Simulation summary

We ran PBEsol on tetragonal Mo₃B₂ (P4/mbm, tetragonal) and found that its ω_ln is 26.6 meV, its λ_L (clean limit) is 44 nm, its intrinsic coherence length ξ_0 is 91 nm, its superconducting gap variation over the Fermi surface is 27 % and its electron–phonon coupling constant times mean square phonon energy is 681 meV².

When orthorhombic Li₄Sr₃Ge₂Sb₂ (Immm, orthorhombic) is calculated with PBEsol, the ω_ln is 13.7 meV and the electron–phonon coupling constant times mean square phonon energy is 74 meV².

We ran PBEsol on CaAl2Si2 (P-3m1) and found that its ω_ln is 21.5 meV and its electron–phonon coupling constant times mean square phonon energy is 159 meV².

When hexagonal ScBeSi (P6₃/mmc, hexagonal) is calculated with PBEsol, the ω_ln is 30.9 meV, the λ_L (clean limit) is 48 nm, the intrinsic coherence length ξ_0 is 3114 nm and the electron–phonon coupling constant times mean square phonon energy is 505 meV².

When tetragonal HfTiTc (I4mm, tetragonal) is calculated with PBEsol, the ω_ln is 15.4 meV, the λ_L (clean limit) is 66 nm, the intrinsic coherence length ξ_0 is 21 nm, the superconducting gap variation over the Fermi surface is 69 %, the electron–phonon coupling constant times mean square phonon energy is 321 meV² and the depairing current density J_d of the defect-free crystal is 108 MA/cm².

When cubic Ac₂MgTl (Fm3̄m, cubic) is calculated with PBEsol, the ω_ln is 6.0 meV, the λ_L (clean limit) is 82 nm, the intrinsic coherence length ξ_0 is 710 nm and the electron–phonon coupling constant times mean square phonon energy is 45 meV².

When tetragonal HfBeB (I4₁md, tetragonal) is calculated with PBEsol, the ω_ln is 30.5 meV, the λ_L (clean limit) is 46 nm, the intrinsic coherence length ξ_0 is 448 nm, the superconducting gap variation over the Fermi surface is 22 % and the electron–phonon coupling constant times mean square phonon energy is 1008 meV².

When tetragonal LaCuAl₃ (I4mm, tetragonal) is calculated with PBEsol, the ω_ln is 18.3 meV and the electron–phonon coupling constant times mean square phonon energy is 116 meV².

We ran PBEsol on cubic Zr₆PdAl (Pm3̄, cubic) and found that its ω_ln is 13.5 meV, its λ_L (clean limit) is 74 nm, its intrinsic coherence length ξ_0 is 48 nm, its superconducting gap variation over the Fermi surface is 30 % and its electron–phonon coupling constant times mean square phonon energy is 179 meV².

When trigonal Sr₂C₆P (P3̄m1, trigonal) is calculated with PBEsol, the ω_ln is 90.7 meV and the electron–phonon coupling constant times mean square phonon energy is 5580 meV².

When tetragonal TlPbSe₂ (P4/mmm, tetragonal) is calculated with PBEsol, the ω_ln is 6.7 meV, the λ_L (clean limit) is 81 nm, the intrinsic coherence length ξ_0 is 34 nm, the superconducting gap variation over the Fermi surface is 70 % and the electron–phonon coupling constant times mean square phonon energy is 89 meV².

We ran PBEsol on A15 Mo₃Ga (Pm3̄n, cubic) and found that its ω_ln is 23.3 meV, its λ_L (clean limit) is 55 nm, its intrinsic coherence length ξ_0 is 842 nm and its electron–phonon coupling constant times mean square phonon energy is 256 meV².